DFT results

According to PBEsol, orthorhombic Fe<sub>2</sub>Ni<sub>5</sub>Pd<sub>5</sub> intermetallic (Pmmm, no. 47) ((1,1) superlattice) has an electronic DOS in a window of about ±0.4 eV centered on the Fermi energy of 0.993 states/eV per atom, a spin polarisation near the Fermi level of -54.31 % and a max. atomic spin moment m<sub>s</sub> of 3.109 μB. At the r²SCAN level, hexagonal BaCo<sub>3</sub>Pb<sub>2</sub> intermetallic (P6/mmm, no. 191) shows an electronic DOS in a window of about ±0.4 eV centered on the Fermi energy of 0.870 states/eV per atom. According to PBEsol, tetragonal Ta<sub>2</sub>Ti<sub>2</sub>WRu<sub>3</sub> intermetallic (P4mm, no. 99) ((2,2) superlattice) has an electronic DOS in a window of about ±0.4 eV centered on the Fermi energy of 0.581 states/eV per atom, a shear modulus (VRH average) of 92.04 GPa, a Hill Young's modulus E<sub>H</sub> of 245.2 GPa, a highest Γ-point phonon frequency of the simulation cell of 342.1 cm⁻¹, an isotropic Poisson ratio (VRH) of 0.332 and a v<sub>L</sub> (polycrystal) of 5.322 km s⁻¹. At the AM05 level, monoclinic cobalt nickel aluminum silicide (CoNiAlSi<sub>2</sub>) (P2/c, no. 13) ((2,2) superlattice) shows an electronic DOS in a window of about ±0.4 eV centered on the Fermi energy of 0.227 states/eV per atom. According to r2SCAN+D3(BJ), hexagonal TaTe<sub>2</sub> (tantalum ditelluride) (P-6m2, no. 187) has an electronic DOS in a window of about ±0.4 eV centered on the Fermi energy of 0.693 states/eV per atom. At the r²SCAN level, monoclinic VAu<sub>2</sub> intermetallic (C2/m, no. 12) shows an electronic DOS in a window of about ±0.4 eV centered on the Fermi energy of 0.775 states/eV per atom. According to vdW-DF-cx, orthorhombic V<sub>4</sub>MnCrAl<sub>2</sub> intermetallic (Pmmm, no. 47) ((2,2) superlattice) has an electronic DOS in a window of about ±0.4 eV centered on the Fermi energy of 1.076 states/eV per atom. At the r²SCAN level, hexagonal magnesium chromium molybdenum nitride (Mg<sub>2</sub>CrMoN<sub>4</sub>) (P-6m2, no. 187) ((1,1) superlattice) shows an electronic DOS in a window of about ±0.4 eV centered on the Fermi energy of 0.090 states/eV per atom. At the LDA level, trigonal tantalum niobium sulfide (TaNbS<sub>4</sub>) (P-3m1, no. 164) ((4,4) superlattice) shows an electronic DOS in a window of about ±0.4 eV centered on the Fermi energy of 0.684 states/eV per atom. At the r2SCAN-L level, ZrCd6 (Fm-3m) shows an electronic DOS in a window of about ±0.4 eV centered on the Fermi energy of 0.807 states/eV per atom. According to r²SCAN, tetragonal lanthanum ruthenium germanide (LaRuGe) (P4/nmm, no. 129) has an electronic DOS in a window of about ±0.4 eV centered on the Fermi energy of 0.670 states/eV per atom, a shear modulus (VRH average) of 37.08 GPa, a Hill Young's modulus E<sub>H</sub> of 95.11 GPa, a c<sub>11</sub> of 166.6 GPa, a c<sub>12</sub> of 69.40 GPa and a c<sub>13</sub> of 39.07 GPa. At the LDA level, tetragonal FePdNi<sub>2</sub> intermetallic (P4/mmm, no. 123) shows an electronic DOS in a window of about ±0.4 eV centered on the Fermi energy of 0.970 states/eV per atom, a spin polarisation near the Fermi level of -58.51 % and a max. atomic spin moment m<sub>s</sub> of 2.877 μB. According to BLYP, orthorhombic Hf<sub>2</sub>Ti<sub>2</sub>In intermetallic (Pmmn, no. 59) ((2,2) superlattice) has an electronic DOS in a window of about ±0.4 eV centered on the Fermi energy of 1.231 states/eV per atom. According to rev-vdW-DF2, h-TiAl<sub>2</sub> has an electronic DOS in a window of about ±0.4 eV centered on the Fermi energy of 0.474 states/eV per atom. At the SOGGA level, hexagonal AgAuIn<sub>4</sub> intermetallic (P-6m2, no. 187) ((1,1) superlattice) shows an electronic DOS in a window of about ±0.4 eV centered on the Fermi energy of 0.356 states/eV per atom. At the HSE06 level, tetragonal CoIrAl<sub>2</sub> intermetallic (P4/mmm, no. 123) ((4,4) superlattice) shows an electronic DOS in a window of about ±0.4 eV centered on the Fermi energy of 0.224 states/eV per atom, a spin polarisation near the Fermi level of 6.93 % and a max. atomic spin moment m<sub>s</sub> of 1.046 μB. According to r²SCAN, BaSrMg6Ag4 (Pmma) (2 + 2 superlattice) has an electronic DOS in a window of about ±0.4 eV centered on the Fermi energy of 0.516 states/eV per atom. According to TPSS, tetragonal yttrium zinc nitride (Y<sub>3</sub>ZnN) (P4/mmm, no. 123) has an electronic DOS in a window of about ±0.4 eV centered on the Fermi energy of 0.873 states/eV per atom. At the r2SCAN+D3(BJ) level, tetragonal In<sub>2</sub>SeS (P4/mmm, no. 123) ((1,1) superlattice) shows an electronic DOS in a window of about ±0.4 eV centered on the Fermi energy of 0.412 states/eV per atom. According to PBEsol, monoclinic SnSi<sub>2</sub>Ge<sub>2</sub>C (Pm, no. 6) ((1,1) superlattice) (remark: doubtful: differences from other cells or methods may come from unequal k-meshes, smearings or other settings) has an electronic DOS in a window of about ±0.4 eV centered on the Fermi energy of 0.153 states/eV per atom. At the PBEsol level, tetragonal lanthanum cobalt silicide (LaCoSi<sub>3</sub>) (I4mm, no. 107) shows an electronic DOS in a window of about ±0.4 eV centered on the Fermi energy of 0.367 states/eV per atom. According to HSE06, orthorhombic BaPtGaSnGe (Amm2, no. 38) ((2,2) superlattice) has an electronic DOS in a window of about ±0.4 eV centered on the Fermi energy of 0.292 states/eV per atom. At the r²SCAN level, monoclinic TiIr<sub>2</sub> intermetallic (C2/m, no. 12) shows an electronic DOS in a window of about ±0.4 eV centered on the Fermi energy of 0.560 states/eV per atom. According to LDA, tetragonal Ni<sub>3</sub>Pt intermetallic (I4/mmm, no. 139) has an electronic DOS in a window of about ±0.4 eV centered on the Fermi energy of 1.538 states/eV per atom, a spin polarisation near the Fermi level of -40.59 %, a max. atomic spin moment m<sub>s</sub> of 0.634 μB, a magnetocrystalline anisotropy energy (positive for an easy axis) of 0.198 meV atom⁻¹, a volumetric magnetocrystalline anisotropy K<sub>mc</sub> (positive for easy axis, negative for easy plane) of 2.809 MJ/m³ and an orbital part of the moment on the most strongly magnetic element of 0.024 μB.